First-principles data

compound  space group  theory  result
PtAuSbO6  C2/c  r²SCAN  electron occupation of the 5p subshell per antimony atom 1.0; centroid of the occupied Sb 5p PDOS (E_VBM = 0) -5.59 eV; electron occupation of the 2p subshell per oxygen atom 4.9; centroid of the occupied O 2p PDOS (E_VBM = 0) -3.83 eV
RuOBrCl  Imm2, No. 44  r2SCAN+rVV10  electron occupation of the 4d subshell per ruthenium atom 6.3; centroid of the occupied Ru 4d PDOS (E_VBM = 0) -3.20 eV; electron occupation of the 2p subshell per oxygen atom 4.7; centroid of the occupied O 2p PDOS (E_VBM = 0) -4.52 eV; electron occupation of the 4p subshell per bromine atom 5.1; centroid of the occupied Br 4p PDOS (E_VBM = 0) -3.10 eV
Ca6Ge2N  P21/c, No. 14  r²SCAN  electron occupation of the 4s subshell per germanium atom 1.7; centroid of the occupied Ge 4s PDOS (E_VBM = 0) -7.23 eV; electron occupation of the 4p subshell per germanium atom 4.4; centroid of the occupied Ge 4p PDOS (E_VBM = 0) -0.86 eV; electron occupation of the 2p subshell per nitrogen atom 4.9; centroid of the occupied N 2p PDOS (E_VBM = 0) -2.16 eV
Ba2CoSbO6  C2/m, No. 12  r2SCAN+U  electron occupation of the 5p subshell per barium atom 5.9; centroid of the occupied Ba 5p PDOS (E_VBM = 0) -10.71 eV; electron occupation of the 3d subshell per cobalt atom 7.0; centroid of the occupied Co 3d PDOS (E_VBM = 0) -3.35 eV; electron occupation of the 5s subshell per antimony atom 0.7; centroid of the occupied Sb 5s PDOS (E_VBM = 0) -7.93 eV